Calculated properties

| formula | space group | case | method | remark | result |
|---|---|---|---|---|---|
| BaOsBiO6 | P312 | - | HSE06 hybrid DFT | - | mean density of states in a window of roughly ±0.4 eV centred on E_F 0.192 states/eV per atom; spin polarization near E_F 98.44 %; maximum spin magnetic moment on a single atom 0.709 Bohr magnetons |
| Al4Ta2Zr | I4/mmm | - | GGA-PBEsol | - | mean density of states in a window of roughly ±0.4 eV centred on E_F 0.420 states/eV per atom |
| Cu4Y3Si2 | C2/m | neutral Cu vacancy (next to 1 Cu and 2 Si), 27-atom cell | GGA-PBEsol | - | mean density of states in a window of roughly ±0.4 eV centred on E_F 0.521 states/eV per atom |
| NbCs2Br2I4 | I4/mmm | neutral interstitial Br, 36-atom cell | HSE03 | - | mean density of states in a window of roughly ±0.4 eV centred on E_F 0.396 states/eV per atom |
| Ni4Co3W | I4/mmm | - | r2SCAN+rVV10 | - | mean density of states in a window of roughly ±0.4 eV centred on E_F 0.792 states/eV per atom; spin polarization near E_F -42.69 %; maximum spin magnetic moment on a single atom 2.081 Bohr magnetons |
| SnInSr2 | Fm-3m | neutral Sn vacancy, 32-atom cell | r2SCAN+SOC | - | mean density of states in a window of roughly ±0.4 eV centred on E_F 0.577 states/eV per atom |
| Pd6Cu2B | Fm-3m | Li substituting for Pd, 1 in 24 | DFT-LDA | doubtful | mean density of states in a window of roughly ±0.4 eV centred on E_F 0.531 states/eV per atom |
| PtBaGe3 | I4mm | Pd dopant on a Pt site, 1 in 5 | r2SCAN+rVV10 | - | mean density of states in a window of roughly ±0.4 eV centred on E_F 0.323 states/eV per atom |
| TiPd3Zn4 | P4/mmm | - | BEEF-vdW | - | mean density of states in a window of roughly ±0.4 eV centred on E_F 0.544 states/eV per atom |
| 1T-niobium(IV) telluride | - | Sn dopant on a Te site, 5.56% Sn | MS2 | doubtful: the cells may differ in a second way, such as a distortion that only some of them made, so their differences needn't come from the stated change | mean density of states in a window of roughly ±0.4 eV centred on E_F 0.489 states/eV per atom |
| CoFe | P-6m2 | Al substituting for Fe, 1 in 18 | GGA-PBEsol | doubtful: it relaxed to a cell whose proportions differ from the given one's by over 8% | mean density of states in a window of roughly ±0.4 eV centred on E_F 1.478 states/eV per atom; spin polarization near E_F 17.07 %; net spin magnetic moment per cell 21.75 Bohr magnetons; maximum spin magnetic moment on a single atom 1.833 Bohr magnetons |
| VSi2O6 | C2/c | - | GGA-PBEsol | - | mean density of states in a window of roughly ±0.4 eV centred on E_F 0.357 states/eV per atom; spin polarization near E_F 99.30 %; Voigt–Reuss–Hill shear modulus 60.48 GPa; VRH-averaged elastic modulus E 153.8 GPa; maximum spin magnetic moment on a single atom 0.836 Bohr magnetons; Poisson's ratio (Voigt–Reuss–Hill average) 0.272 |
| Ga5FeZr | P4/mmm | neutral Fe vacancy, 28-atom cell | GGA-PBEsol | - | mean density of states in a window of roughly ±0.4 eV centred on E_F 0.411 states/eV per atom |
| ZnMn3C2 | P63/mmc | Cr dopant on a Mn site (3-fold site), 1 in 24 | r2SCAN meta-GGA | - | mean density of states in a window of roughly ±0.4 eV centred on E_F 0.411 states/eV per atom; spin polarization near E_F -25.00 %; net spin magnetic moment per cell 57.48 Bohr magnetons; maximum spin magnetic moment on a single atom 2.746 Bohr magnetons |
| PdHfSi | P31m | neutral Pd antisite on the Si site (next to 3 Hf and 6 Pd), 27-atom cell | GGA-PBEsol | doubtful: the average over energy may be far from the value at the Fermi level itself, and can even change the other way | mean density of states in a window of roughly ±0.4 eV centred on E_F 0.461 states/eV per atom |
| LaMg4Ca3 | P4/mmm | - | DFT-LDA | - | mean density of states in a window of roughly ±0.4 eV centred on E_F 0.884 states/eV per atom |
| Sn2InCdSr4 | Pmm2 | - | DFT-LDA | - | mean density of states in a window of roughly ±0.4 eV centred on E_F 0.639 states/eV per atom |
| CuBaN | P42/mmc | Zn dopant on a Cu site, 1 in 8 | GGA-PBEsol | - | mean density of states in a window of roughly ±0.4 eV centred on E_F 0.269 states/eV per atom |
| Ti2NbHfO8 | Pmm2 | neutral O vacancy (site 5 of 8), 24-atom cell | HSE06 hybrid DFT | - | mean density of states in a window of roughly ±0.4 eV centred on E_F 0.193 states/eV per atom |
| Ga2MgCa | P4/mmm | Pb dopant on a Ga site, 1 in 16 | r2SCAN+rVV10+SOC | - | mean density of states in a window of roughly ±0.4 eV centred on E_F 0.317 states/eV per atom |
| ZnNiAs | F-43m | - | TM | - | mean density of states in a window of roughly ±0.4 eV centred on E_F 0.425 states/eV per atom |
| ordered W1.5Mo1.5Al | Pmm2 | - | GGA-PBEsol | - | mean density of states in a window of roughly ±0.4 eV centred on E_F 0.413 states/eV per atom |
| A15 AuTa3 | - | Mn dopant on an Au site, 1 in 8 | GGA-PBEsol | - | mean density of states in a window of roughly ±0.4 eV centred on E_F 1.021 states/eV per atom |
| RuV15 | Pm-3m | neutral vanadium vacancy (site 3 of 4), 32-atom cell | GGA-PBEsol | - | mean density of states in a window of roughly ±0.4 eV centred on E_F 1.366 states/eV per atom |
| Ba2MgAl3Ge4 | C222 | Cd substituting for Al (5-fold site), 1 in 9 | GGA-PBEsol | - | mean density of states in a window of roughly ±0.4 eV centred on E_F 0.296 states/eV per atom |
| Ni4RhTa | F-43m | neutral Ni vacancy, 24-atom cell | HSE03 | - | mean density of states in a window of roughly ±0.4 eV centred on E_F 0.706 states/eV per atom |
| GaNi2La2 | P4/mbm | Au dopant on a Ni site, 1 in 12 | N12 | - | mean density of states in a window of roughly ±0.4 eV centred on E_F 0.742 states/eV per atom |
| Ag3Pt | Pm-3m | Au dopant on a Pt site, 1 in 8 | v2-sregTM | - | mean density of states in a window of roughly ±0.4 eV centred on E_F 0.282 states/eV per atom |
| GaB4P5 | R3m | - | GGA-PBEsol | - | mean density of states in a window of roughly ±0.4 eV centred on E_F 0.106 states/eV per atom |
| SnIn8Ca2 | Cmmm | - | HISS | - | mean density of states in a window of roughly ±0.4 eV centred on E_F 0.414 states/eV per atom |
| Ni7PtSi4 | I-42m | - | GGA-PBEsol | - | mean density of states in a window of roughly ±0.4 eV centred on E_F 0.469 states/eV per atom; Voigt–Reuss–Hill shear modulus 51.10 GPa; VRH-averaged elastic modulus E 140.8 GPa; max. Γ phonon freq. (computed cell) 440.3 cm-1; energy relative to the composition-weighted average of Pt2Si and Ni2Si in their I4/mmm forms -1.179 meV/atom; Poisson's ratio (Voigt–Reuss–Hill average) 0.377 |
| Rh3ScB4 | P63/m | neutral Rh vacancy, 32-atom cell | HSEsol | - | mean density of states in a window of roughly ±0.4 eV centred on E_F 0.174 states/eV per atom |